Simulation summary

| crystal | system | method | remark | interaction energy (0.35 Å apart) [eV] | interaction energy (0.4 Å apart) [eV] | interaction energy (0.45 Å apart) [eV] | interaction energy (0.5 Å apart) [eV] | interaction energy (0.6 Å apart) [eV] | interaction energy (0.7 Å apart) [eV] |
|---|---|---|---|---|---|---|---|---|---|
| an isolated pair of neutral Nb and In atoms | lowest electronic state found, relative to the separate atoms | scalar-relativistic Hartree-Fock | not checked against measurements | 8071.1 | 5547.6 | 3947.5 | 2909.9 | 1682.4 | 995.7 |